Task: estimate the PBEsol+DMFT result for the (10-10) surface of K2AgVCl6 (space group P-3m1) (11.9 Å film).
Answer: calculated electronic band gap 0.91 eV

Q: What does r²SCAN give for a (112̄0) slab of VGe₂ (vanadium digermanide) (space group P6₂22, No. 180) (4.0 Å film)?
A: The surface energy γ is 1.19 J/m².

Task: estimate the r²SCAN result for ordered AgInTe₀.₇₅Se₁.₂₅ (space group P1, No. 1).
Answer: orientationally averaged effective hole mass (harmonic average) 0.192 m₀ and mixing energy relative to AgInSe₂ and AgInTe₂ in the Pna21 structure 9.583 meV per atom

Q: What does r2SCAN+rVV10 give for TiNiSi-type CoGeMn?
A: The net spin moment is 1.33 μB/atom.
As measured, it has a saturation moment per atom of 1.29 μB (TiNiSi type).